Calculated properties

Ga vacancy plus added H near the amorphous SiO2/amorphous InGaZnO4 interface, depth in a-InGaZnO4 = 2.6 Å, relative to interface 1
functional: HSE06 hybrid DFT
remark: one site in one model; includes a wider rearrangement of the stack; not checked against measurements
hydrogen binding energy with respect to interstitial H 6.0 Å into amorphous InGaZnO4 (positive = bound), Fermi level in the middle of the amorphous InGaZnO4 band gap: 0.69 eV
binding energy (positive if bound) relative to interstitial H 6.0 Å into the amorphous InGaZnO4, Fermi level at the CBM of amorphous InGaZnO4: 0.87 eV